First-principles data

formula  space group  system  method  result
Fe₄SbAs  Imma, no. 74  -  HSE06  V/N 16 Å3/atom
HgCoC₄N₄Se₃S  P1, no. 1  -  PBEsol  lowest q = 0 optical phonon frequency ν_opt (minus sign if imaginary) 35.93 1/cm
Na₄Fr₄Te₃Se  I4mm, no. 107  +2% uniaxial strain along [110]  r2SCAN  calculated bandgap energy 2.1 eV
Nb-Ir compound NbIr₂  I4/mmm, no. 139  -  BLYP  formation energy -0.3 eV/atom
scandium yttrium aluminum nitride Sc₃YAl₂N₆  P-3m1, no. 164  -  LDA  formation energy -2.0 eV/atom
B₃N₂As  I-4m2, no. 119  +2.25% uniaxial strain along [110], other dimensions held  PBEsol  calculated bandgap energy 0.7 eV
HgMg3O4  P-4m2  -  MACE-MPA-0 (machine-learned potential)  isotropic shear modulus μ (Hill approximation) 34.81 GPa; Hill-averaged Young's modulus 93.61 GPa; elastic constant C11 163.2 GPa; elastic constant C12 46.43 GPa; elastic constant C13 90.28 GPa; elastic constant C33 123.7 GPa
lead germanide PbGe₅  Imm2, no. 44  -  PBEsol  Debye temperature ΘD from the average sound velocity 260.9 K